intermediate of the gas-phase ligand exchange BBr3 + Al(N(CH3)2)3 → BBr2N(CH3)2 + Al(N(CH3)2)2Br, singlet, with both the old and the new bonds by ωB97X-D3(BJ) → ΔS with respect to the free reactants at 298 K and 1 bar -193.2 J/(mol K), net Hirshfeld charge on the first reactant moiety -0.12 e
dried amorphous SiO2, with strained, exposed Si and 1.4 free OH per nm², N atom (bonded to 2 C and Zr; one of 2 alike) of intact adsorbed Zr(NMe2)4, coverage 0.69 per nm² by r2SCAN ΔSCF on r2SCAN+rVV10 geometries (remark: not checked against measurements; one small patch, and a learned potential made the glass; the surface is metastable, as it has a lower form) → N 1s XPS chemical shift referenced to nitrogen bonded to 2 C and Zr in gaseous tetrakis(dimethylamido)zirconium(IV) 1.52 eV, initial-state contribution to the N 1s core-level shift relative to N bonded to 2 C and Zr in gas-phase Zr(NMe2)4 2.14 eV, ΔBE_FS(N 1s) vs. N bonded to 2 C and Zr in gas-phase Zr(N(CH3)2)4 -0.62 eV
amorphous In-Ga-Zn oxide (In:Ga:Zn = 4:1:1), Zn atom (bonded to 4 O; 3.70 Å from the defect) at an O vacancy holding one H (charge -1; as H on metal; the missing O was bonded to 2 In, 1 Ga and 1 Zn; nearest metals In at 1.7 Å, Ga at 1.8 Å, Zn at 2.3 Å, In at 2.5 Å and Zn at 3.8 Å) by LAK on r2SCAN geometries (remark: such values missed their lab check; a learned potential made the glass; metals trap two of the electrons, and in HSE06 such forms are almost never as stable as charge +1) → ⁶⁷Zn quadrupole coupling constant (C_Q) 20.2 MHz
P42/nmc HfO2 with 3.12% of the anion sites occupied by N and 3.12% by H, stress-free, Hf32O60N2H2 cell by DFT (LDA) (remark: the same calculation in r2SCAN+rVV10 missed its lab check; linear only in small fields; functionals disagree widely) → εr^S (static, mean) 54.0, smallest principal value of εr^S (static) 19.6, intermediate principal static dielectric constant (strain-clamped) 69.0, greatest principal value of the static relative permittivity tensor at zero strain change 73.2
ZrN(100), initially unterminated, after 9.5 N/nm² were exchanged for 3 F each, 0.84 nm² cell by r2SCAN+rVV10 (remark: a rebuilt layer, which a real surface needn't reach; its electronic state is in doubt) → mean QTAIM (Bader) atomic charge in the starting surface, surface Zr subsequently bonded to 1 added F 1.91 e, Q_Bader (mean, after modification) of surface Zr bonded to 1 added F 1.92 e, pre-modification average Zr–N back-bond distance (bonds that remain unbroken) at surface Zr sites that bind 1 added F 2.288 Å, mean d(Zr–N) of intact back bonds, post-modification, surface Zr with 1 added F 2.264 Å
rutile SnO2 in P4_2/mnm, complex of Zn substituting for Sn and Sb substituting for Sn, charge 0, spin 1/2, about Cs symmetry, nucleus: Sn with 6 O at 2.00 to 2.13 Å, 2.13 Å from the atom with the most spin by DD-PBE0 on HSE06 geometries (remark: the isotropic part lacks core polarization) → Fermi contact term of the ¹¹⁹Sn hyperfine interaction 144 MHz, ¹¹⁹Sn dipolar hyperfine coupling T (A∥ = a_iso + 2T) 5.45 MHz
decomposition of SiHCl3* to SiHCl2* + Cl* over silicon-terminated tetragonal WSi2(112) with preadsorbed bromine (6.4 atoms/nm²), 1.24 nm² cell by rev-vdW-DF2 (remark: this method missed its lab check on clean surfaces' barriers; the surface itself rearranges; the layer rearranges into a higher form than its reference, and a lower one may exist; the layer has a lower arrangement that the search missed; the barrier may be too high, as the path starts above the reactants' lowest state) → reverse reaction barrier with respect to separately adsorbed products 1.68 eV
a free-standing (100) film of 6 cation layers cut from β (C2/m) Ga2O3, indexed on a 12.2 × 3.0 × 5.8 Å cell, 2×1 cell, bare, doped with 1 Mg for Ga and 1 interstitial H per 35 Å² cell, dopants in the middle layers by one-shot HSE06 on r2SCAN+rVV10 orbitals and geometries (remark: not checked against measurements) → solution energy (taking up rock-salt MgO and H2O and giving off β-Ga2O3) -0.018 eV per Mg
monoclinic ZrO2, Ir substituting for Zr, net spin 0 μB at charge -1 and 1 μB at charge -2 by HISS (remark: a lower electronic state was found; one charge is never the lowest (negative U); one vibration describes it poorly; the host also self-traps holes; such values missed their lab check) → spectral width of the emission at T = 0 K (h⁺ capture, initial q = -2) 0.39 eV
Cl-covered Ge(110), reaction SiH4(g) + Cl* → SiH3* + HCl(g) (exchange with a surface group; the two bonds swap partners) at a surface Ge atom, 1.36 nm² cell by RPBE//r2SCAN+rVV10 (remark: not checked against measurements; includes the strain of a crowded layer) → adsorption energy before reaction, E(adsorbed) − E(separated) 0.04 eV, reaction energy with both reactants and products at infinite separation 0.18 eV
Σ17 (223) twin boundary in B20 CoSi by LDA + Landauer transport (remark: the same calculation in r2SCAN missed its lab check on pure metals' clean boundaries; a lower structure may exist; sensitive to the cell, as the crystal has few channels; its magnetic state is unsure) → spin-up specific resistance 35.2 fΩ m², spin-down specific resistance 35.2 fΩ m²
a-InZnO (In:Zn = 2:1), O atom (bonded to 2 In and 1 Zn; 2.61 Å from the defect) at an O vacancy with one H 3.8 Å away (charge -1; as H on metal; the missing O was bonded to 3 In and 1 Zn; the metals nearest to the vacant site are Zn at 1.8 Å, In at 1.8 Å, In at 2.2 Å, Zn at 2.9 Å and In at 3.2 Å) by DFT (r2SCAN) (remark: such values missed their lab check; a learned potential made the glass; it may ionize in a larger cell; metals trap two of the electrons, and in HSE06 such forms are almost never as stable as charge +1) → oxygen-17 quadrupolar coupling C_Q 3.72 MHz, EFG asymmetry parameter η 0.19
H_i defect in amorphous In-Hf-Zn oxide, cation ratio In:Hf:Zn = 3:1:2, 145-atom sample no. 2 by HSE06 (relaxed in HSE06) + transition-state theory with r2SCAN prefactors (remark: a learned potential made the glass; the activation energy is too high, to judge by measurements on In-Ga-Zn oxides) → log D (base 10, D in cm²/s) for the +1 charge state at 100 °C -16.2, log D (base 10, D in cm²/s) for the +1 charge state at 200 °C -12.9, log D (base 10, D in cm²/s) for the +1 charge state at 300 °C -10.8, log D (base 10, D in cm²/s) for the +1 charge state at 400 °C -9.4
reaction HCOOH* → HCO* + OH* on Ru(10-15) precovered with 1.2 dmpd per nm², 1.69 nm² cell, dmpd: 2,4-dimethylpentadienyl by harmonic transition-state theory on rev-vdW-DF2 (remark: this method missed its lab check on clean surfaces' barriers; any barrier to entering the layer is left out) → log10 of the reactive sticking probability at 300 °C, assuming no blocking by the layer 0.0
(001) surface of monoclinic HfO2, hydroxylated with 7.6 bridging OH per nm², reaction O-H* + O-Mg(C5H5)* → (O)2Mg* + CpH (later ligand exchange; following O-H* + MgCp2 → O-Mg(C5H5)* + CpH; the grafted Mg is bonded to two O and one OH of the surface), 1.06 nm² cell by rev-vdW-DF2//r2SCAN+rVV10 (remark: r2SCAN+rVV10 missed its lab check on barriers) → barrier height ΔE‡ 1.21 eV, E(TS) − E(adsorbed products) 0.20 eV
pristine Rh(111) slab, band of the up-and-down vibration of H bonded to three Rh (one mode per cell) at the reacting site before the step Br* + H* → HBr (earlier: HBr dissociates at a bond to H), 1.0 nm² cell by DFT-PBEsol (remark: not checked against measurements) → IR intensity per cell with the field normal to the surface 0.1 km/mol